Computed values

compound  space group  case  method  remark  result
CuAu-ordered Ga0.5Al0.5As  -  As-site Se, ordered alloy  r²SCAN with HSE06 band edges  this method missed its lab check  most positive stable charge state 1 e; minimum stable charge q_min 0.00 e
2H-MoSe2  P6_3/mmc, no. 194  Mo-site Y  DD-RSH-CAM  this method missed its lab check  most positive stable charge state 0.00 e